Simulation summary

Compound; Case; Functional; Minimum Si(ads)-Si(surf) bond distance [Å]; Minimum adsorbate–surface Si–Mo distance [Å]; Minimum adsorbate–surface H–Mo distance [Å]; Length of the C–H bond in the adsorbed state [Å]; Length of the C–Si bond in the adsorbed state [Å]; Longest Si-H bond length in the adsorbate [Å]
SiH2CH3 on CO-covered, Si-terminated Mo3Si(110) (CO coverage 3.0 nm⁻²); 1.35 nm² of surface per periodic cell; rev-vdW-DF2; 2.45; 2.51; 1.79; 1.10; 1.87; 1.78